Simulation summary

Task: estimate the HSE06 result for CrB-type YGe (Cmcm) (shear strain of +1.2% between the [010] and [100] directions).
Answer: computed band gap E<sub>g</sub> 0.00 eV
Experimentally, unstrained YGe (Cmcm) has a band gap of 0 eV (metallic, no gap).